| formula | system | functional | remark | result |
|---|---|---|---|---|
| anatase (titanium dioxide) | Y_Ti, charge +1, spin 1, about D2d symmetry, nucleus: O with 3 Ti at 1.92 to 1.99 Å, 2.68 Å from the atom with the most spin, mean of 8 alike | DD-PBE0 on HSE06 geometries | a lower, rearranged state exists; the sign means little, as η is near 1 | ¹⁷O quadrupole coupling constant 1.12 MHz |
| Ta(HCl)(NH2)Cl3 adsorbed on N-terminated ε-TaN(10-11) | - | r²SCAN+rVV10//rev-vdW-DF2 | the same calculation in rev-vdW-DF2 missed its lab check | formation energy taking Ta(s), HCl(g), NH3(g) and H2(g) as the reference states -7.84 eV |